Relaxed structures from a DFT study of these cases:
- an S vacancy with added 2 H near the interface of amorphous Al2O3 on monolayer MoS2
- an S vacancy near the interface of amorphous Al2O3 on monolayer MoS2

They can include metastable forms and reference structures, such as a clean host or a free molecule. Learned potentials proposed many of the starting structures, and made any amorphous part.

A periodic cell (Al60H10Mo16O94S31, charge +1, net moment 1 μB), relaxed in r2SCAN+rVV10:
211
Lattice="12.6898 0 0 0 10.9897 0 0 0 19.6064" pbc="T T T"
S 3.709 1.513 1.548
S 10.045 1.497 1.549
S 11.645 4.236 1.54
S 2.111 4.253 1.54
S 0.524 6.969 1.462
S 3.728 6.974 1.516
S 10.036 6.99 1.535
S 5.287 9.741 1.513
S 8.452 9.735 1.544
S 11.603 9.743 1.534
S 2.139 9.764 1.478
S 0.513 1.521 1.61
S 6.874 1.497 1.552
S 8.459 4.236 1.556
S 5.296 4.253 1.565
S 6.865 6.973 1.562
Mo 2.101 6.122 3.021
Mo 0.544 8.81 3.031
Mo 3.666 8.815 3.016
Mo 2.124 0.577 3.095
Mo 5.285 0.574 3.101
Mo 8.458 0.575 3.107
Mo 11.628 0.574 3.109
Mo 6.878 3.317 3.124
Mo 10.057 3.332 3.108
Mo 0.54 3.357 3.136
Mo 3.712 3.35 3.113
Mo 8.471 6.068 3.11
Mo 11.647 6.084 3.074
Mo 6.865 8.808 3.097
Mo 10.044 8.82 3.101
Mo 5.276 6.07 3.151
H 3.984 6.835 4.338
S 2.143 4.344 4.638
S 11.637 4.28 4.646
S 0.577 7.016 4.612
S 10.073 6.994 4.65
S 2.121 9.665 4.589
S 5.234 9.687 4.622
S 11.661 9.715 4.637
S 0.537 1.495 4.668
S 3.698 1.494 4.651
S 6.872 1.473 4.673
S 10.052 1.493 4.663
S 5.296 4.194 4.694
S 8.477 4.235 4.681
S 6.912 7.006 4.67
S 8.456 9.733 4.663
H 4.611 6.401 4.811
H 1.817 10.613 6.587
H 8.303 7.026 6.775
H 9.144 2.38 7.223
H 3.236 2.382 7.276
O 2.256 2.68 7.294
O 11.323 3.601 7.331
O 2.265 10.932 7.381
O 10.524 9.212 7.619
O 4.708 2.089 7.742
O 11.626 6.658 7.673
O 8.496 6.948 7.719
O 12.343 0.696 7.804
O 0.734 8.958 7.825
O 9.478 1.783 7.9
O 6.617 4.616 7.987
O 1.047 5.399 8.025
O 3.822 4.836 8.085
Al 11.974 4.974 8.113
Al 1.354 1.353 8.165
Al 11.323 2.13 8.232
Al 10.205 7.626 8.184
Al 11.973 9.934 8.197
Al 0.757 7.207 8.278
O 2.715 7.625 8.267
Al 5.223 3.658 8.39
Al 2.153 4.087 8.446
Al 2.52 9.43 8.446
O 4.524 9.943 8.418
Al 7.098 6.127 8.612
O 5.588 7.185 8.571
Al 5.138 0.667 8.682
Al 3.927 6.46 8.76
O 6.804 1.138 9.109
O 0.488 2.807 9.102
Al 8.515 1.478 9.383
Al 5.511 8.78 9.366
O 2.354 1.152 9.617
O 11.545 4.924 9.849
O 10.079 7.31 9.891
O 10.92 2.007 9.992
O 0.232 7.38 9.983
O 11.997 9.957 9.981
O 9.354 0.125 10.145
O 2.572 3.8 10.138
O 5.216 3.438 10.18
O 6.88 9.407 10.226
O 2.155 9.701 10.209
O 7.576 6.252 10.313
O 4.837 0.599 10.49
O 3.66 6.213 10.511
Al 1.549 2.406 10.611
O 7.992 2.644 10.631
Al 11.694 3.414 10.737
Al 11.231 0.349 10.809
Al 11.51 6.511 10.756
Al 3.103 0.204 10.938
Al 6.174 1.979 10.857
O 4.644 8.611 10.889
Al 0.57 8.92 10.888
Al 3.946 4.496 11.094
Al 8.221 10.181 11.067
Al 8.902 7.229 11.315
O 0.211 0.927 11.368
Al 3.405 7.609 11.634
Al 5.612 10.005 11.747
O 0.442 3.288 11.811
Al 6.802 5.683 11.786
O 9.143 8.917 11.845
O 7.034 0.244 11.983
O 2.591 1.728 12.121
Al 8.79 3.196 12.072
O 10.494 3.647 12.055
O 10.216 6.333 12.104
O 1.746 8.002 12.13
O 12.543 5.766 12.237
O 5.282 5.022 12.271
O 12.031 8.475 12.287
O 3.887 10.403 12.412
O 10.639 10.903 12.488
O 5.844 2.345 12.621
O 2.837 4.441 12.625
O 7.671 4.392 12.696
O 7.704 6.874 12.739
Al 0.75 1.584 12.903
Al 10.539 9.181 13.02
Al 0.971 4.487 13.075
Al 10.909 5.052 13.112
Al 0.448 7.234 13.12
O 8.796 1.869 13.202
O 6.183 9.088 13.193
O 3.989 7.182 13.318
Al 7.055 1.312 13.618
Al 3.186 2.765 13.596
Al 10.298 1.117 13.7
Al 6.057 3.886 13.684
O 1.401 0.09 13.805
Al 3.137 10.88 13.872
Al 3.353 5.652 14.014
O 11.985 1.61 14.068
O 1.451 2.916 14.117
Al 8.066 5.819 14.117
O 1.529 5.938 14.134
Al 4.89 8.446 14.169
O 12.152 4.415 14.297
O 9.607 4.916 14.326
O 4.307 3.95 14.472
O 9.447 8.714 14.467
O 3.727 1.358 14.65
O 12.073 7.214 14.649
O 6.85 2.688 14.822
O 6.515 5.327 14.817
Al 7.466 9.204 14.755
O 6.93 10.971 14.802
O 3.628 9.543 14.933
O 11.699 9.809 14.889
Al 0.227 0.035 15.095
O 9.767 0.495 15.211
Al 12.57 2.901 15.371
O 6.006 8.299 15.505
Al 0.04 5.711 15.653
O 8.422 6.66 15.736
O 3.61 5.923 15.824
Al 10.096 7.198 15.765
Al 9.892 4.423 16.04
Al 12.517 8.442 15.97
Al 10.011 9.863 16.015
O 10.782 2.892 16.213
Al 4.417 4.395 16.234
O 0.476 1.364 16.256
O 1.107 9.714 16.253
Al 4.069 1.506 16.401
O 10.993 5.749 16.405
O 8.231 9.691 16.431
O 0.659 4.182 16.465
Al 2.856 9.587 16.512
Al 7.054 0.091 16.642
Al 7.009 2.827 16.588
Al 7.072 5.589 16.608
O 0.949 7.078 16.606
Al 9.835 1.47 16.671
O 3.343 3.084 16.817
O 8.321 4.209 16.788
O 10.882 8.422 16.767
O 5.721 1.387 16.888
O 8.149 1.512 17.141
O 5.892 4.16 17.063
Al 2.613 6.677 17.122
O 3.004 0.264 17.196
Al 5.552 8.148 17.196
O 3.616 8.206 17.337
O 10.567 0.077 17.476
Al 1.949 3.884 17.608
Al 1.342 0.826 17.667
O 6.302 6.724 17.706
O 5.932 9.863 17.69
H 11.305 10.953 18.096
O 2.56 5.359 18.234
H 5.357 10.337 18.301
O 1.504 2.409 18.547
H 0.435 9.909 18.724
O 0.41 10.866 18.777
H 1.002 2.42 19.377

A periodic cell (Al60H10Mo16O94S31, charge +1, net moment 1 μB), relaxed in r2SCAN+rVV10:
211
Lattice="12.6898 0 0 0 10.9897 0 0 0 19.6064" pbc="T T T"
S 3.591 1.603 1.505
S 6.763 1.604 1.519
S 9.925 1.601 1.528
S 1.966 4.348 1.488
S 5.194 4.344 1.455
S 11.518 4.349 1.517
S 8.345 4.351 1.52
S 0.416 7.084 1.464
S 3.594 7.101 1.49
S 6.758 7.088 1.492
S 9.918 7.101 1.514
S 2.03 9.836 1.528
S 5.163 9.835 1.533
S 8.336 9.839 1.527
S 11.491 9.843 1.528
S 0.381 1.622 1.586
Mo 3.589 3.466 3.042
Mo 5.153 6.132 3.001
Mo 2.022 6.151 2.996
Mo 0.419 8.92 3.043
Mo 2.002 0.702 3.072
Mo 5.175 0.698 3.076
Mo 8.338 0.685 3.083
Mo 11.504 0.679 3.095
Mo 6.749 3.441 3.075
Mo 9.932 3.44 3.081
Mo 0.414 3.464 3.11
Mo 8.335 6.18 3.075
Mo 11.522 6.189 3.056
Mo 3.596 8.899 3.114
Mo 6.742 8.923 3.079
Mo 9.923 8.924 3.088
H 3.597 7.395 4.299
S 0.412 1.615 4.649
S 3.588 1.633 4.612
S 6.754 1.616 4.64
S 9.925 1.605 4.641
S 2.048 4.414 4.619
S 5.136 4.384 4.617
S 8.339 4.351 4.639
S 11.508 4.387 4.626
S 0.475 7.085 4.582
S 6.69 7.073 4.605
S 9.935 7.094 4.629
S 1.956 9.85 4.589
S 8.336 9.835 4.646
S 11.527 9.823 4.635
S 5.202 9.876 4.647
H 3.607 8.164 4.772
H 1.881 10.599 6.6
H 8.362 6.951 6.76
H 9.156 2.292 7.193
H 3.254 2.354 7.286
O 2.276 2.654 7.311
O 11.379 3.561 7.319
O 2.306 10.91 7.411
O 10.56 9.18 7.624
O 4.734 2.057 7.749
O 11.658 6.624 7.671
O 8.529 6.907 7.711
O 12.376 0.666 7.81
O 0.768 8.928 7.831
O 9.508 1.742 7.9
O 6.647 4.582 7.986
O 1.081 5.372 8.033
O 3.854 4.805 8.095
Al 12.009 4.939 8.11
Al 1.381 1.326 8.187
Al 11.345 2.094 8.225
Al 10.237 7.591 8.182
Al 12.008 9.904 8.204
Al 0.788 7.178 8.282
O 2.751 7.597 8.268
Al 5.254 3.626 8.393
O 4.561 9.911 8.425
Al 2.189 4.064 8.457
Al 2.553 9.401 8.461
Al 7.13 6.093 8.61
O 5.623 7.154 8.578
Al 5.17 0.635 8.688
Al 3.962 6.431 8.762
O 6.838 1.107 9.112
O 0.514 2.779 9.131
Al 8.551 1.445 9.389
Al 5.546 8.748 9.374
O 2.385 1.126 9.635
O 11.579 4.888 9.846
O 10.112 7.276 9.89
O 10.941 1.972 9.985
O 0.262 7.35 9.987
O 12.031 9.928 9.988
O 2.608 3.775 10.149
O 9.386 0.09 10.152
O 5.251 3.409 10.185
O 6.913 9.375 10.235
O 2.188 9.672 10.221
O 7.61 6.217 10.311
O 4.872 0.569 10.497
O 3.694 6.186 10.515
Al 1.59 2.383 10.627
O 8.026 2.611 10.636
Al 11.741 3.371 10.725
Al 11.259 0.318 10.815
Al 11.542 6.472 10.754
Al 3.139 0.175 10.948
Al 6.208 1.95 10.861
O 4.676 8.583 10.897
Al 0.601 8.889 10.896
Al 3.983 4.469 11.1
Al 8.253 10.148 11.075
Al 8.937 7.194 11.314
O 0.232 0.903 11.38
Al 3.438 7.579 11.64
O 0.48 3.26 11.822
Al 6.838 5.649 11.785
O 9.178 8.881 11.846
Al 5.647 9.974 11.754
O 7.069 0.212 11.991
O 10.537 3.609 12.05
O 2.624 1.698 12.133
Al 8.831 3.164 12.073
O 10.251 6.296 12.102
O 1.779 7.97 12.135
O 12.578 5.737 12.241
O 5.318 4.993 12.276
O 12.065 8.448 12.297
O 3.923 10.374 12.422
O 10.667 10.871 12.495
O 5.88 2.314 12.626
O 2.872 4.413 12.633
O 7.708 4.359 12.697
O 7.74 6.84 12.738
Al 0.78 1.556 12.912
Al 10.568 9.148 13.02
Al 1.006 4.46 13.082
Al 10.946 5.014 13.108
Al 0.479 7.205 13.126
O 8.833 1.84 13.207
O 6.219 9.057 13.2
O 4.023 7.154 13.324
Al 7.091 1.282 13.623
Al 3.22 2.737 13.606
Al 10.332 1.086 13.707
Al 6.093 3.855 13.688
O 1.435 0.061 13.813
Al 3.171 10.851 13.88
Al 3.388 5.623 14.02
O 12.019 1.58 14.079
O 1.486 2.888 14.127
Al 8.104 5.787 14.116
O 1.563 5.91 14.142
Al 4.925 8.417 14.176
O 12.187 4.387 14.302
O 9.644 4.879 14.325
O 4.344 3.921 14.478
O 9.484 8.687 14.471
O 3.762 1.329 14.658
O 12.108 7.189 14.658
O 6.885 2.657 14.827
O 6.554 5.296 14.819
Al 7.502 9.175 14.762
O 6.967 10.941 14.809
O 3.663 9.514 14.941
O 11.735 9.784 14.907
Al 0.263 0.01 15.106
O 9.8 0.468 15.22
Al 12.606 2.873 15.378
O 6.042 8.271 15.512
Al 0.076 5.685 15.657
O 8.461 6.629 15.734
O 3.648 5.895 15.828
Al 10.134 7.17 15.768
Al 9.929 4.394 16.041
Al 12.553 8.416 15.982
Al 10.049 9.835 16.023
O 10.819 2.864 16.221
Al 4.455 4.367 16.24
O 0.514 1.338 16.266
O 1.143 9.69 16.27
Al 4.107 1.477 16.407
O 11.028 5.72 16.407
O 8.267 9.661 16.438
O 0.696 4.156 16.472
Al 2.893 9.559 16.521
Al 7.092 0.061 16.65
Al 7.046 2.797 16.593
Al 7.111 5.559 16.608
O 0.987 7.051 16.613
Al 9.871 1.443 16.679
O 3.382 3.054 16.823
O 8.358 4.179 16.79
O 10.916 8.392 16.776
O 5.759 1.355 16.895
O 8.185 1.483 17.149
O 5.93 4.13 17.067
Al 2.652 6.651 17.126
O 3.043 0.236 17.207
Al 5.591 8.119 17.203
O 3.656 8.178 17.343
O 10.601 0.05 17.486
Al 1.988 3.856 17.609
Al 1.381 0.799 17.675
O 6.34 6.693 17.707
O 5.972 9.833 17.705
H 11.34 10.93 18.104
O 2.607 5.329 18.236
H 5.381 10.312 18.296
O 1.544 2.384 18.555
H 0.464 9.895 18.744
O 0.441 10.853 18.792
H 0.979 2.407 19.346

A periodic cell (Al60H10Mo16O94S31, charge +1, net moment 1 μB), relaxed in r2SCAN+rVV10:
211
Lattice="12.6898 0 0 0 10.9897 0 0 0 19.6064" pbc="T T T"
S 3.756 1.491 1.545
S 0.602 6.953 1.49
S 3.796 6.959 1.452
S 6.924 6.963 1.538
S 10.097 6.974 1.543
S 2.191 9.734 1.487
S 5.342 9.732 1.518
S 8.511 9.73 1.546
S 11.656 9.729 1.546
S 0.565 1.507 1.621
S 6.932 1.495 1.567
S 10.1 1.486 1.563
S 2.168 4.247 1.55
S 5.357 4.205 1.554
S 8.515 4.218 1.568
S 11.701 4.224 1.553
Mo 2.22 6.113 3.045
Mo 0.598 8.796 3.043
Mo 3.73 8.771 3.021
Mo 2.178 0.553 3.096
Mo 5.332 0.562 3.104
Mo 8.513 0.563 3.119
Mo 11.681 0.56 3.122
Mo 0.599 3.35 3.145
Mo 3.748 3.327 3.115
Mo 6.934 3.316 3.143
Mo 10.115 3.319 3.124
Mo 5.308 6.032 3.063
Mo 8.515 6.053 3.106
Mo 11.709 6.069 3.087
Mo 6.914 8.807 3.087
Mo 10.096 8.806 3.109
H 3.733 7.044 4.002
S 0.647 6.998 4.619
S 6.898 6.988 4.632
S 2.182 9.646 4.596
S 5.289 9.67 4.624
S 11.713 9.698 4.648
S 0.594 1.479 4.674
S 3.738 1.464 4.656
S 6.922 1.458 4.684
S 10.108 1.478 4.678
S 8.536 4.234 4.691
S 2.208 4.329 4.652
S 11.699 4.269 4.66
S 10.115 6.978 4.655
S 8.503 9.713 4.667
S 5.304 4.118 4.778
H 5.075 5.566 4.908
H 1.815 10.616 6.58
H 8.291 7.022 6.766
H 9.133 2.393 7.229
H 3.222 2.383 7.277
O 2.243 2.681 7.293
O 11.299 3.607 7.336
O 2.252 10.934 7.381
O 10.508 9.216 7.617
O 4.696 2.092 7.74
O 11.611 6.662 7.673
O 8.48 6.948 7.712
O 12.326 0.7 7.804
O 0.718 8.961 7.826
O 9.462 1.785 7.9
O 6.594 4.622 7.971
O 1.03 5.401 8.025
O 3.805 4.836 8.084
Al 11.957 4.978 8.114
Al 1.339 1.354 8.162
Al 11.309 2.134 8.233
Al 10.189 7.629 8.181
Al 11.958 9.938 8.196
Al 0.742 7.21 8.276
O 2.696 7.626 8.271
Al 5.206 3.66 8.394
Al 2.133 4.087 8.447
Al 2.502 9.431 8.445
O 4.509 9.946 8.418
Al 7.081 6.13 8.607
O 5.572 7.186 8.57
Al 5.123 0.668 8.682
Al 3.909 6.462 8.757
O 6.789 1.14 9.108
O 0.476 2.811 9.098
Al 8.499 1.48 9.381
Al 5.495 8.782 9.365
O 2.338 1.155 9.616
O 11.529 4.928 9.85
O 10.061 7.313 9.888
O 10.907 2.011 9.993
O 0.215 7.382 9.982
O 11.981 9.96 9.98
O 9.339 0.129 10.144
O 2.558 3.8 10.138
O 5.204 3.442 10.18
O 6.864 9.409 10.225
O 2.139 9.704 10.209
O 7.559 6.25 10.308
O 4.821 0.603 10.489
O 3.644 6.215 10.509
Al 1.532 2.407 10.61
O 7.977 2.647 10.63
Al 11.675 3.42 10.739
Al 11.216 0.352 10.809
Al 11.493 6.516 10.755
Al 3.087 0.207 10.936
Al 6.159 1.979 10.858
O 4.628 8.613 10.889
Al 0.554 8.922 10.886
Al 3.929 4.499 11.094
Al 8.204 10.184 11.065
Al 8.885 7.232 11.312
O 0.197 0.929 11.367
Al 3.388 7.611 11.632
Al 5.596 10.007 11.746
O 0.426 3.292 11.809
Al 6.785 5.683 11.782
O 9.127 8.92 11.843
O 7.017 0.247 11.981
O 2.575 1.731 12.12
Al 8.774 3.199 12.071
O 10.477 3.651 12.057
O 10.199 6.337 12.102
O 1.73 8.004 12.129
O 12.526 5.769 12.237
O 5.266 5.025 12.27
O 12.014 8.477 12.286
O 3.871 10.406 12.411
O 10.623 10.905 12.487
O 5.829 2.348 12.621
O 2.82 4.445 12.624
O 7.655 4.395 12.695
O 7.686 6.876 12.734
Al 0.734 1.586 12.903
Al 10.522 9.183 13.018
Al 0.954 4.49 13.074
Al 10.893 5.057 13.111
Al 0.431 7.237 13.119
O 8.78 1.871 13.201
O 6.168 9.091 13.192
O 3.973 7.185 13.316
Al 7.039 1.315 13.617
Al 3.169 2.769 13.595
Al 10.282 1.119 13.699
Al 6.04 3.889 13.683
O 1.385 0.093 13.805
Al 3.122 10.883 13.87
Al 3.336 5.655 14.014
O 11.969 1.613 14.067
O 1.435 2.919 14.116
Al 8.048 5.824 14.115
O 1.512 5.941 14.134
Al 4.874 8.45 14.168
O 12.135 4.419 14.296
O 9.59 4.922 14.326
O 4.291 3.954 14.471
O 9.43 8.717 14.465
O 3.712 1.361 14.648
O 12.056 7.217 14.648
O 6.834 2.692 14.821
O 6.499 5.331 14.816
Al 7.449 9.207 14.755
O 6.914 10.974 14.801
O 3.612 9.546 14.931
O 11.682 9.813 14.889
Al 0.212 0.038 15.096
O 9.75 0.499 15.211
Al 12.553 2.903 15.37
O 5.989 8.302 15.504
Al 0.022 5.714 15.652
O 8.404 6.666 15.734
O 3.593 5.926 15.824
Al 10.079 7.201 15.764
Al 9.876 4.427 16.038
Al 12.5 8.445 15.97
Al 9.996 9.866 16.014
O 10.765 2.895 16.212
Al 4.401 4.399 16.233
O 0.46 1.367 16.257
O 1.091 9.717 16.251
Al 4.053 1.51 16.399
O 10.975 5.752 16.404
O 8.215 9.695 16.431
O 0.642 4.185 16.464
Al 2.84 9.591 16.511
Al 7.038 0.094 16.641
Al 6.993 2.831 16.587
Al 7.055 5.593 16.606
O 0.932 7.081 16.605
Al 9.819 1.474 16.671
O 3.327 3.087 16.815
O 8.304 4.214 16.787
O 10.864 8.424 16.766
O 5.706 1.391 16.887
O 8.133 1.516 17.141
O 5.876 4.163 17.061
Al 2.596 6.681 17.121
O 2.989 0.268 17.193
Al 5.535 8.152 17.195
O 3.599 8.209 17.335
O 10.553 0.08 17.474
Al 1.932 3.888 17.606
Al 1.328 0.831 17.668
O 6.283 6.727 17.704
O 5.915 9.867 17.688
H 11.285 10.954 18.099
O 2.542 5.363 18.234
H 5.341 10.341 18.299
O 1.489 2.414 18.547
H 0.433 9.912 18.733
O 0.406 10.869 18.782
H 0.999 2.421 19.385

A periodic cell (Al60H10Mo16O94S31, charge +2), relaxed in r2SCAN+rVV10:
211
Lattice="12.6898 0 0 0 10.9897 0 0 0 19.6064" pbc="T T T"
S 2.159 4.206 1.549
S 0.592 6.908 1.493
S 3.778 6.93 1.469
S 6.9 6.908 1.549
S 2.203 9.697 1.503
S 5.32 9.707 1.522
S 11.66 9.686 1.548
S 10.094 1.446 1.57
S 0.561 1.464 1.623
S 3.753 1.475 1.565
S 6.922 1.471 1.583
S 5.35 4.207 1.595
S 8.501 4.181 1.586
S 11.689 4.181 1.558
S 10.081 6.93 1.551
S 8.503 9.691 1.552
Mo 2.204 6.044 3.049
Mo 3.766 8.737 3.046
Mo 0.604 8.75 3.046
Mo 2.174 0.522 3.108
Mo 5.329 0.535 3.124
Mo 8.506 0.527 3.127
Mo 11.678 0.518 3.127
Mo 3.734 3.317 3.139
Mo 10.107 3.278 3.136
Mo 8.501 6.018 3.127
Mo 11.696 6.025 3.092
Mo 5.286 6.052 3.1
Mo 6.899 8.762 3.089
Mo 10.093 8.764 3.112
Mo 0.59 3.306 3.152
Mo 6.933 3.288 3.171
H 3.794 6.925 4.045
S 0.639 6.95 4.618
S 2.193 9.607 4.591
S 5.302 9.645 4.643
S 0.585 1.438 4.683
S 3.727 1.44 4.672
S 6.926 1.42 4.7
S 10.105 1.433 4.688
S 8.538 4.199 4.713
S 11.688 4.226 4.67
S 2.183 4.286 4.672
S 10.11 6.942 4.665
S 6.896 6.972 4.661
S 8.497 9.672 4.669
S 11.713 9.653 4.653
S 5.304 4.064 4.825
H 5.262 5.472 5.038
H 1.676 10.564 6.646
H 8.274 7.09 6.778
H 3.25 2.397 7.265
H 9.186 2.506 7.288
O 2.266 2.69 7.261
O 11.304 3.63 7.323
O 2.242 10.928 7.339
O 10.511 9.231 7.595
O 4.709 2.107 7.718
O 11.61 6.681 7.659
O 8.477 6.976 7.716
O 12.338 0.712 7.786
O 0.717 8.978 7.804
O 9.484 1.831 7.908
O 6.588 4.648 7.938
O 1.032 5.417 8.008
Al 1.36 1.364 8.14
O 3.803 4.849 8.068
Al 11.958 5.001 8.114
Al 11.351 2.164 8.247
Al 10.192 7.649 8.182
Al 11.957 9.954 8.193
Al 0.75 7.228 8.271
O 2.698 7.643 8.256
Al 5.208 3.678 8.388
Al 2.127 4.091 8.436
Al 2.52 9.449 8.444
O 4.508 9.964 8.409
Al 7.078 6.148 8.607
O 5.569 7.203 8.561
Al 5.13 0.687 8.681
Al 3.906 6.474 8.752
O 0.497 2.821 9.047
O 6.796 1.161 9.097
Al 8.504 1.504 9.377
Al 5.495 8.798 9.363
O 2.351 1.168 9.594
O 11.529 4.949 9.847
O 10.062 7.334 9.886
O 10.939 2.037 10.004
O 0.217 7.402 9.971
O 11.982 9.976 9.971
O 9.347 0.155 10.138
O 2.555 3.809 10.127
O 5.206 3.458 10.168
O 6.867 9.427 10.216
O 2.143 9.72 10.2
O 7.558 6.26 10.305
O 4.824 0.623 10.481
O 3.64 6.227 10.501
Al 1.522 2.413 10.594
O 7.978 2.667 10.629
Al 11.227 0.369 10.809
Al 11.648 3.461 10.77
Al 11.495 6.543 10.759
Al 3.09 0.227 10.932
Al 6.162 1.994 10.858
O 4.63 8.626 10.886
Al 0.56 8.94 10.883
Al 3.924 4.511 11.088
Al 8.208 10.207 11.056
Al 8.881 7.252 11.312
O 0.221 0.933 11.355
Al 3.391 7.621 11.631
Al 5.599 10.02 11.747
O 0.419 3.303 11.796
Al 6.782 5.7 11.783
O 9.126 8.941 11.838
O 7.016 0.265 11.974
O 2.576 1.747 12.109
Al 8.761 3.216 12.08
O 10.459 3.681 12.073
O 10.198 6.363 12.102
O 1.732 8.019 12.123
O 12.524 5.784 12.232
O 5.262 5.037 12.262
O 12.014 8.487 12.274
O 3.874 10.424 12.405
O 10.631 10.922 12.483
O 5.829 2.365 12.618
O 2.816 4.459 12.617
O 7.648 4.415 12.705
O 7.681 6.895 12.733
Al 0.74 1.595 12.897
Al 10.523 9.197 13.013
Al 0.951 4.503 13.067
Al 10.886 5.09 13.122
Al 0.433 7.252 13.115
O 8.777 1.884 13.203
O 6.166 9.107 13.194
O 3.972 7.195 13.316
Al 7.035 1.33 13.619
Al 3.168 2.783 13.585
Al 10.281 1.132 13.697
Al 6.037 3.906 13.681
O 1.388 0.106 13.806
Al 3.124 10.895 13.867
Al 3.33 5.668 14.014
O 11.97 1.625 14.062
O 1.432 2.932 14.107
Al 8.037 5.849 14.122
O 1.509 5.954 14.13
Al 4.873 8.459 14.168
O 12.131 4.435 14.294
O 9.586 4.959 14.335
O 4.287 3.969 14.464
O 9.429 8.734 14.463
O 3.712 1.377 14.642
O 12.055 7.231 14.643
O 6.913 -0.001 14.801
O 6.828 2.709 14.823
O 6.488 5.349 14.825
Al 7.447 9.222 14.754
O 3.608 9.556 14.929
O 11.685 9.825 14.883
Al 0.207 0.058 15.09
O 9.754 0.512 15.211
Al 12.552 2.92 15.364
O 5.988 8.312 15.505
Al 0.022 5.731 15.648
O 8.394 6.691 15.743
O 3.584 5.931 15.832
Al 10.073 7.214 15.766
Al 9.876 4.445 16.041
Al 12.498 8.461 15.963
Al 9.992 9.878 16.008
O 10.765 2.912 16.208
Al 4.414 4.411 16.221
O 0.455 1.383 16.259
O 1.083 9.741 16.268
Al 4.057 1.527 16.39
O 10.976 5.77 16.409
O 8.213 9.71 16.433
O 0.643 4.2 16.459
Al 2.835 9.602 16.508
Al 7.041 0.112 16.639
Al 6.996 2.85 16.588
Al 7.055 5.615 16.615
O 0.932 7.1 16.602
Al 9.819 1.491 16.666
O 3.335 3.105 16.818
O 8.305 4.234 16.793
O 10.864 8.441 16.765
O 5.706 1.405 16.89
O 8.135 1.534 17.142
O 5.878 4.182 17.072
Al 2.591 6.694 17.125
O 2.998 0.283 17.191
Al 5.535 8.171 17.195
O 3.597 8.225 17.341
O 10.55 0.099 17.479
Al 1.937 3.905 17.593
Al 1.334 0.838 17.659
O 6.285 6.751 17.723
O 5.916 9.887 17.698
H 11.274 10.974 18.11
H 5.281 10.391 18.219
O 2.517 5.383 18.255
O 1.493 2.43 18.551
H 0.41 9.924 18.655
O 0.452 10.87 18.811
H 0.891 2.47 19.306
